crystal  symmetry  case  functional  displacement of K from the lattice site [Å]
zinc-blende InP  F-43m  K on In's site, charge -2, K relaxed off the site  r²SCAN  0.77